DFT results

Q: What does PBEsol give for the (110) surface of α-ZrSi (Pnma) (9.9 Å film)?
A: The γ_surf is 2.06 J/m2.

Q: What does PBEsol give for a tetragonal WIr2In(110) slab (P4/mmm) (4.0 Å thin film)?
A: The γ_surf is 2.50 J/m2.